Computed values

compound & case & theory & remark & result \\
\hline
Σ5 (310)[001] symmetric tilt coincidence-site-lattice boundary in CsCl-type RhAl with Cl occupying the Al site & substituting on the most compressed Al site, one solute atom per 0.84 nm² & r²SCAN & not checked against measurements & segregation energy from a substitutional site in bulk RhAl (negative if bound) 0.24 eV \\
In-doped Ge (Fd-3m, 3.4×10²⁰ cm⁻³, 0.781 at.% substitutional In) & periodic array of neutral dopants, at the undoped r2SCAN lattice, no spin-orbit coupling, conduction band edge taken at L & r²SCAN & the same calculation in HSE06 missed its lab check & rise of the absorption edge (undoped host with as many holes in jellium) 0.425 eV; optical effective mass (undoped host with as many holes in jellium) 0.267 m_e; unscreened plasma energy (undoped host with as many holes in jellium) 1.33 eV \\